Compound, Symmetry, Case, Method, Theoretical smallest valence-to-conduction band gap at the same k-point [eV]
Ba₃Sr₃P₃ICl₂, No. 8, "-3.6% biaxial strain in (001), no Poisson relaxation", r2SCAN meta-GGA, 1.457
ordered In₀.₅Al₀.₅As₀.₅Sb₀.₅, No. 25, P = 0.5 GPa, HSE06 hybrid DFT, 0.848
CaPb₂SnTe₄, No. 10, uniaxial strain ε = -1.2% along [001], DFT (PBEsol), 0.462
InGa₂Sb₃, No. 119, P = 3 GPa, r²SCANh, 0.908